Calculated properties

adjacent substitutional niobium (on the tungsten site) and fluorine (on the selenium site) in free-standing monolayer 2H-WSe2 / HSE06 / thermodynamically stable charge state with the Fermi level at mid-gap: 0.00 e / q_max (stable charge states): 0.00 e / minimum stable defect charge q_min: -1 e